## Ba2SrS3, (100) film, about 11 Å thick ({110} on the underlying cubic axes)
DFT-HSE06 results
valence band maximum below the vacuum level: 4.3 eV

## monoclinic CdSnGe2O6(0 0 1) [#15], 10.5 Å slab
DFT-PBEsol results
valence band maximum below the vacuum level: 5.7 eV

## InAl3P3Sb [R3m], (11-20) surface, 8.1 Å film
DFT-HSE06 results
valence band maximum below the vacuum level: 5.6 eV

## CsRbIn2O2 [Cm], (010) surface, 5.3 Å film
DFT-r2SCAN results
remark: doubtful: the cells may differ in a second way, such as a distortion that only some of them made, so their differences needn't come from the stated change
valence band maximum below the vacuum level: 2.9 eV